{"formula": "gas-phase dissociative electron attachment e⁻ + CoCp(CNMe) → Co(CNMe)⁻ + Cp", "case": "CNMe: methyl isocyanide", "xc": "ωB97M-V//ωB97X-D3(BJ)", "remark": "not checked against measurements; the double hybrid and the other functionals disagree; a ground state's spin is unsure; spin-contaminated", "thermochemical threshold energy at 0 K [eV]": 3.50}